Y2Pt4PbGe [P-6m2, #187], m/n superlattice, m = 2, n = 2
functional: r²SCAN
ρ: 12.88 g/cm3
mean nearest-neighbour distance: 2.776 Å
lattice constant a: 4.481 Å
c: 18.35 Å
avg. distance from Pb to its 6 NNs: 2.756 Å
avg. distance from Ge to its 6 NNs: 2.689 Å

GdLuO3 [P-3m1], 2 + 2 superlattice
functional: GGA-PBEsol
remark: doubtful
effective mass of electrons: 7.13 m₀